Simulation summary

- glassy SiLaOxNy (Si:La = 66:34, O:N = 85:15): r2SCAN with HSE06's shift (remark: a learned potential made the glass) refractive index n at λ = 633 nm 1.803
- amorphous Fe36Co24B20Ta20: r2SCAN meta-GGA (remark: a learned potential made the glass) ρ 10.51 g/cm^3, average coordination number 12.0, average bond length 2.533 Å, ΔE_f -0.0264 eV/atom
- non-crystalline B18Cu45Pt18Zr19: r2SCAN meta-GGA (remark: a learned potential made the glass) ρ 10.16 g/cm^3, average coordination number 11.4, average bond length 2.633 Å, ΔE_f -0.282 eV/atom
- non-crystalline W0.4Ni0.3P0.2B0.1: r2SCAN meta-GGA (remark: a learned potential made the glass) ρ 12.65 g/cm^3, average coordination number 11.3, average bond length 2.595 Å, ΔE_f -0.0564 eV/atom
- glassy Ga0.79In0.11W0.1O1.65: r2SCAN+rVV10 (remark: a learned potential made the glass) ρ 5.710 g/cm^3, tensile modulus 104 GPa, mean number of nearest neighbours around a cation 4.73, average bond length 1.919 Å, ΔE_f -2.01 eV/atom
- glassy Si0.59Mg0.41O1.59: r2SCAN with HSE06's shift (remark: a learned potential made the glass) computed Tauc gap 6.06 eV, refractive index n at λ = 633 nm 1.559
- glassy Si0.56La0.3Ti0.14O1.85: r2SCAN with HSE06's shift (remark: a learned potential made the glass) computed Tauc gap 4.54 eV, refractive index n at λ = 633 nm 1.800
- glassy Zn0.6W0.2Ge0.11Si0.09O1.6: r2SCAN+rVV10 (remark: a learned potential made the glass) ρ 5.501 g/cm^3, tensile modulus 66.7 GPa, mean number of nearest neighbours around a cation 4.46, average bond length 1.905 Å, ΔE_f -1.95 eV/atom